First-principles data

DFT (PBEsol) predicts that In$_{2}$AlGaP$_{2}$As$_{2}$ (space group Fmm2) has a shear modulus (Hill average) of 35.63 GPa, a Young's modulus (Hill average) of 91.16 GPa, an energy of mixing from InGaPAs and InAlPAs in the Pmm2 structure of 1.074 meV/atom, a Poisson's ratio (Hill average) of 0.279, a Vickers hardness (empirical estimate) of 5.380 GPa and a longitudinal speed of sound in a polycrystal of 4.998 km/s.
PET-OMat-S (machine-learned potential) gives RuCo$_{2}$NiSi$_{8}$ (space group Cmmm) a shear modulus (Hill average) of 42.96 GPa, a Young's modulus (Hill average) of 118.2 GPa, a Poisson's ratio (Hill average) of 0.376, a longitudinal speed of sound in a polycrystal of 6.505 km/s, a transverse speed of sound in a polycrystal of 2.901 km/s and an elastic Debye temperature of 408.1 K.
SevenNet-0 (machine-learned potential) gives Mg$_{4}$Sn$_{2}$SiGeN$_{8}$ (space group P1) a shear modulus (Hill average) of 69.33 GPa, a Young's modulus (Hill average) of 178.0 GPa, a highest zone-centre vibration of the computed cell of 780.4 cm⁻¹, an energy of mixing from Mg2SnGeN4 and Mg2SnSiN4 in the Pc structure of 2.130 meV/atom, a Poisson's ratio (Hill average) of 0.284 and a longitudinal speed of sound in a polycrystal of 7.213 km/s.
PET-OMAD-S (machine-learned potential) gives Ti$_{2}$Zn$_{5}$Rh (space group I4/mmm) a shear modulus (Hill average) of 38.95 GPa, a Young's modulus (Hill average) of 106.0 GPa, a highest zone-centre vibration of the computed cell of 287.1 cm⁻¹, a Poisson's ratio (Hill average) of 0.361, a longitudinal speed of sound in a polycrystal of 4.824 km/s and a transverse speed of sound in a polycrystal of 2.251 km/s.